DFT results

cubic titanium tetrabromide by HSE06 hybrid DFT -> computed least direct gap 4.14 eV